Calculated properties

- DMAS/bare TaC(100), 0.78 intact molecules per nm²: vdW-DF2 (remark: the same calculation in r2SCAN+rVV10 missed its lab check) adsorption energy E$_{ads}$ (negative = exothermic) -1.02 eV
- hexagonal MoP in P-6m2, hexagonal, Si solute, chemical potentials bounded by the elemental phases or spontaneous vacancy formation, competing compounds not considered: r2SCAN (remark: this method missed its lab check; this route is in doubt) equilibrium activation energy for diffusion by the Mo vacancy mechanism, relative to its most stable site (Mo-rich limit) 9.93 eV, activation energy for Mo-vacancy-mediated diffusion at equilibrium under P-rich conditions, referenced to the most stable site 5.69 eV
- an N vacancy with added 2 H near the interface of pseudomorphic Al0.25Ga0.75N on GaN(0001), 1.6 Å into the GaN from interface 1, the Ga face, (0001), of GaN against Al0.25Ga0.75N: HSE06 (remark: one site in one model; the passivant doesn't stay bonded at the defect; its depth differs with its charge; not checked against measurements) total detachment energy of 2 H to free atoms at unchanged charge state +3 5.36 eV, E$_{b}$ relative to 2 isolated H atoms (E$_{b}$ > 0 if bound), E$_{F}$ at the valence band maximum of GaN 5.36 eV
- C$_{2}$H$_{6}$/GaN(0001) with OH and H$_{2}$O on the top-layer Ga atoms in a 3:1 ratio, 0.95 intact molecules per nm²: r²SCAN+rVV10 (remark: the slab has an unscreened polarization field; the surface is metastable, as it has a lower form) E$_{def}$(surface) 0.00 eV, ΔE$_{def}$ of the adsorbate 0.00 eV, adsorbate-surface interaction energy E$_{int}$ at the adsorbed geometry -0.23 eV, nonlocal vdW term of the adsorption energy -0.15 eV